Computed values

We ran r2SCAN+rVV10 on (2,4-dimethylpentadienyl)(ethylcyclopentadienyl)ruthenium adsorbed on amorphous HfO2 with 6.7 OH per nm² (undissociated, 0.84 molecules/nm²) (remark: not checked against measurements; one small patch, and a learned potential made the glass) and found that its ΔE<sub>ads</sub> (negative means binding) is -1.43 eV.
We ran ωB97M-V//r2SCAN+rVV10 on RuCp2 adsorbed on bare In0.5Ga0.5As(110) (undissociated, 0.69 molecules/nm²) (remark: the same calculation in r2SCAN+rVV10 missed its lab check; the alloy is an ordered stand-in) and found that its ΔE<sub>ads</sub> (negative means binding) is -0.88 eV.
When Sc(N(CH3)2)3 adsorbed on Al/Sc-terminated Al3Sc(111) is calculated with r2SCAN+rVV10//rev-vdW-DF2 (remark: the same calculation in rev-vdW-DF2 missed its lab check), the binding energy to the surface (negative if bound) is -2.94 eV and the formation energy ΔE<sub>f</sub> with respect to solid scandium and gaseous CH<sub>4</sub>, NH<sub>3</sub> and H<sub>2</sub> is 2.57 eV.
We ran vdW-DF2 on SiMe2Cl2 adsorbed on bare NiAl(110) (coverage 1.08 per nm², intact) (remark: the same calculation in r2SCAN+rVV10 missed its lab check; at best metastable, as a reacted form is lower in r2SCAN+rVV10) and found that its ΔE<sub>ads</sub> (negative means binding) is -0.38 eV.